{"compound": "InGaZnO4 in the amorphous phase", "system": "O atom (bonded to 1 In, 1 Ga and 2 Zn; 3.27 Å from the defect) at an O vacancy holding one H (charge -1; as H on metal; the missing O was bonded to 1 In, 1 Ga and 2 Zn; nearest metals Zn at 1.9 Å, Zn at 2.1 Å, In at 2.7 Å, Ga at 2.7 Å and Zn at 3.1 Å)", "method": "r²SCAN", "remark": "not checked against measurements; a learned potential made the glass; metals trap two of the electrons, and in HSE06 such forms are almost never as stable as charge +1; without the cell's charged background, about 0.2 eV higher per unit of positive charge; with the core hole its sign may differ", "initial-state O 1s core-level binding energy shift relative to the O average in the defect-free film [eV]": 0.30, "change in the atom's initial-state O 1s binding energy on introducing the defect [eV]": -0.36}
{"compound": "a-SiO2 (4.1 OH/nm²)", "system": "C atom (in C8H20HfN2; bonded to 3 H and C; one of 4 alike) of the adsorbed product of the step O-H* + O-Hf(NEt2)3* → (O)2Hf(NEt2)2* + HNEt2 (earlier: Hf(NEt2)4 binds at O-H and loses NEt2 as HNEt2), θ = 0.69 nm⁻²", "method": "r2SCAN ΔSCF on r2SCAN+rVV10 geometries", "remark": "not checked against measurements; one small patch, and a learned potential made the glass; the surface is metastable, as it has a lower form; the product may have lower forms", "core-level C 1s binding-energy shift (relative to C bonded to 3 H and C in gaseous Hf(NEt2)4) [eV]": -0.35, "initial-state part of the C 1s shift (relative to C bonded to 3 H and C in gaseous Hf(NEt2)4) [eV]": 0.21, "final-state (screening) part of the C 1s shift (relative to C bonded to 3 H and C in gaseous Hf(NEt2)4) [eV]": -0.56}